Simulation summary

When the gas-phase dissociative ionization e⁻ + Si(tBu)F3 → Si(tBu)F2 + F⁺ + 2 e⁻ is calculated with r²SCAN-D4//ωB97X-D3(BJ) (remark: not checked against measurements), the thermochemical threshold energy at 0 K is 24.37 eV. When dissociative electron attachment to gas-phase Sn(NH2)3 forming NH2⁻ and Sn(NH2)2 is calculated with B2GP-PLYP-D3(BJ)//ωB97X-D3(BJ) (remark: not checked against measurements), the thermochemical threshold energy at 0 K is 0.51 eV. When the gas-phase dissociative electron attachment e⁻ + SiMe3(NCO) → SiMe2(NCO)⁻ + CH3 is calculated with B2GP-PLYP-D3(BJ)//ωB97X-D3(BJ) (remark: not checked against measurements), the thermochemical threshold energy at 0 K is 2.44 eV. When the gas-phase dissociative ionization e⁻ + RuH → Ru + H⁺ + 2 e⁻ is calculated with CCSD(T)//ωB97X-D3(BJ) (remark: not checked against measurements; an atom's spin-orbit lowering may be too small), the thermochemical threshold energy at 0 K is 16.23 eV. We ran B2GP-PLYP-D3(BJ)//ωB97X-D3(BJ) on the gas-phase dissociative ionization e⁻ + nPr → C2H4 + CH3⁺ + 2 e⁻ (parent molecule: propyl radical) (remark: not checked against measurements) and found that its thermochemical threshold energy at 0 K is 10.75 eV. When the gas-phase dissociative ionization e⁻ + SiMe(NMe2)3 → SiMe(NMe2)2 + NMe2⁺ + 2 e⁻ is calculated with ωB97M-V//ωB97X-D3(BJ) (remark: not checked against measurements; a ground state's spin is unsure; the ion is taken intact, though it has a lower isomer), the thermochemical threshold energy at 0 K is 13.10 eV. When the gas-phase ion-pair formation e⁻ + Ta(NEt2)3 → Ta(NEt2)2⁺ (rearranged) + NEt2⁻ + e⁻ is calculated with r²SCAN-D4//ωB97X-D3(BJ) (remark: not checked against measurements; a ground state's spin is unsure), the thermochemical threshold energy at 0 K is 8.21 eV. We ran ωB97M-V//ωB97X-D3(BJ) on the gas-phase ion-pair formation e⁻ + SiCl2(SMe2) → SiCl2⁻ + Me2S⁺ + e⁻ (remark: not checked against measurements) and found that its thermochemical threshold energy at 0 K is 8.20 eV. When the gas-phase dissociative ionization e⁻ + SiHBrI → SiHI + Br⁺ + 2 e⁻ is calculated with PBE0-D3(BJ)//ωB97X-D3(BJ) (remark: not checked against measurements), the thermochemical threshold energy at 0 K is 14.58 eV. We ran ωB97M-V//ωB97X-D3(BJ) on the gas-phase ion-pair formation e⁻ + SiH3(nBu) → SiH3⁻ + nBu⁺ (rearranged) + e⁻ (remark: not checked against measurements) and found that its thermochemical threshold energy at 0 K is 9.16 eV. We ran r²SCAN-D4//ωB97X-D3(BJ) on the gas-phase dissociative ionization e⁻ + SiF2(SMe) → SiF(SMe) + F⁺ + 2 e⁻ (remark: not checked against measurements) and found that its thermochemical threshold energy at 0 K is 22.38 eV. When the gas-phase dissociative electron attachment e⁻ + VO(OiPr)3 → VO(OiPr)2⁻ + OiPr is calculated with r²SCAN-D4//ωB97X-D3(BJ) (remark: not checked against measurements), the thermochemical threshold energy at 0 K is 2.96 eV. When the gas-phase ion-pair formation e⁻ + W(CO)3(PH3) → W(CO)2(PH3)⁻ + CO⁺ + e⁻ is calculated with ωB97M-V//ωB97X-D3(BJ) (remark: not checked against measurements), the thermochemical threshold energy at 0 K is 15.12 eV. When the gas-phase dissociative ionization e⁻ + CHCl=CHCl → CHClCH⁺ (rearranged) + Cl + 2 e⁻ (parent molecule: (Z)-1,2-dichloroethylene) is calculated with r²SCAN-D4//ωB97X-D3(BJ), the thermochemical threshold energy at 0 K is 11.92 eV. When the gas-phase dissociative electron attachment e⁻ + GaMe(OtBu) → GaMe + OtBu⁻ is calculated with B2GP-PLYP-D3(BJ)//ωB97X-D3(BJ) (remark: not checked against measurements), the thermochemical threshold energy at 0 K is 0.69 eV. When the dipolar dissociation (DD) channel e⁻ + Bi(SH)3 → [SH]⁻ + [Bi(SH)2]⁺ + e⁻ (gas phase) is calculated with CCSD(T)//ωB97X-D3(BJ) (remark: not checked against measurements), the thermochemical threshold energy at 0 K is 7.30 eV.